AuBr3 (P21/c): theory against experiment

Formation energy
- calculated, rev-vdW-DF2: -0.359 eV/atom
- calculated, r2SCAN+rVV10: -0.162 eV/atom
- experiment: -54 kJ/mol, or -0.14 eV/atom (formation enthalpy, 298 K)
- experiment: -53.26 kJ/mol, or -0.138 eV/atom (formation enthalpy, 298 K)